Simulation summary

Ca3PtGa3Sn2 (P31m) by mBEEF -> DOS within ~0.4 eV of EF 0.363 states/eV per atom
YTaGe (I4/mmm), neutral V_Ta center, 30-atom cell by HSE -> DOS within ~0.4 eV of EF 0.678 states/eV per atom